We ran PBEsol on CaPt3Ga2 (P6/mmm) (remark: doubtful) and found that its N(E) within ~0.4 eV of EF is 0.244 states/eV per atom. We ran rVV10 on a neutral vacant sulfur site (site 4 of 4) in ZrNb2MoS8 (Imm2) (24-atom cell) and found that its mean outward displacement of first-shell atoms from the defect site is 0.147 Å and its maximum host-atom displacement Δr_max is 0.371 Å. When the (1 0 0) Ti5In surface (Cmmm) (8.2 Å film) is calculated with HSE12s, the computed bandgap energy is 0.0 eV. We ran WC on SrMgAlSi3 (P3m1) (remark: doubtful: it includes the strain energy of another functional's geometry) and found that its formation energy per atom is -0.2 eV atom⁻¹. We ran r²SCAN-L on gallium replacing aluminum in A15 triniobium aluminide (12.5% Ga) (remark: doubtful: the cells may differ in a second way, such as a distortion that only some of them made, so their differences needn't come from the stated change) and found that its N(E) within ~0.4 eV of EF is 1.252 states/eV per atom. When the (1 1 0) RbKMnF6 surface (F-43m) (8.8 Å film) is calculated with PBEsol, the net spin moment is 0.3 μB per atom. We ran r²SCAN+rVV10 on Ga substituting for Zn (next to 1 Ni, 7 Rh and 6 Zn) in Rh2NiZn3 (P-3m1) (1 in 18) and found that its energy of substitution is -1.0 eV. We ran r²SCAN+D3(BJ) on an atomically thin sheet of In2Ga4Te3Se3 (Cm) (1 layer) and found that its average electron effective mass is 0.26 m_0. When the (1 0 0) CoTi2Ge2 surface (P4/mbm) (6.1 Å film) is calculated with r²SCAN, the average nearest-neighbour interatomic distance is 2.425 Å, the film thickness (nucleus to nucleus) is 5.426 Å and the shortest interatomic contact is 2.324 Å. When iron replacing manganese in V2MoMn (Fm-3m) (1 in 8) is calculated with HISS, the N(E) within ~0.4 eV of EF is 0.510 states/eV per atom. When the (11-20) PtAu3 surface (R-3m) (8.5 Å film) is calculated with PBEsol, the vacuum work function is 5.1 eV. We ran HSE06 on platinum replacing titanium in rhombohedral barium metatitanate (1 in 9) (remark: doubtful: it includes the strain energy of another functional's geometry) and found that its energy of substitution is 8.5 eV. When the (1 0 0) YCu2Zn surface (Pnma) (3.4 Å film) is calculated with HSE06, the computed bandgap energy is 0.0 eV. When a neutral O vacancy in BaSr2AlO (Pmmm) (30-atom cell, from the pure elements) is calculated with SevenNet-l3i5 (machine-learned potential), the formation enthalpy is 5.7 eV. We ran r²SCAN on MnFe4Co6Ge (Imm2) and found that its net spin moment is 2.1 μB per atom. We ran TM on tungsten replacing vanadium in Ta5VCN5 (P3m1) (1 in 4) (remark: doubtful: it includes the strain energy of another functional's geometry) and found that its energy of substitution is 1.2 eV. We ran r²SCAN on Sc substituting for Ca in rock-salt CaO (Fm-3m) (3.7% Sc) and found that its cell length a is 4.778 Å, its ⟨dNN⟩ (dopant site, 6-fold coordination) is 2.226 Å and its atomic volume change ΔΩ/Ω0 is -1.053 %. When the (010) surface of Ga3Al2P2Sb3 (Cm) (6.2 Å film) is calculated with N12-SX, the ionization energy is 5.2 eV. We ran r²SCAN+rVV10 on a neutral Se vacancy (site 7 of 7) in Pb7Bi4Se13 (P-1) (48-atom cell, from the pure elements) (remark: doubtful: it includes the strain energy of another functional's geometry) and found that its formation enthalpy is 2.1 eV. We ran r²SCAN on a (110)-oriented film of RhCo (about 9 Å thick ({100} on the underlying cubic axes), with Nb for the outermost Co) (remark: doubtful) and found that its vacuum work function is 4.8 eV. We ran PBEsol on the (1 1 0) Fe2Ir surface (C2/m) (5.3 Å film) and found that its N(E) within ~0.2 eV of EF is 1.490 states/eV per atom, its DOS spin polarization near EF is -1.03 % and its maximum local spin moment is 2.819 μ_B. We ran HSE06 on Sc4Y4As4Bi3Sb (R3m) and found that its formation energy per atom is -1.4 eV atom⁻¹. We ran HSE06+D3(BJ) on arsenic replacing selenium (site 5 of 5) in Zr2Sn3S5Se5 (P3m1) (1 in 15) and found that its computed HOMO-LUMO energy gap ΔEHL is 0.000 eV. When a neutral Al vacancy in Sc2IrAl (Fm-3m) (32-atom cell) is calculated with HSE03, the N(E) within ~0.4 eV of EF is 0.362 states/eV per atom.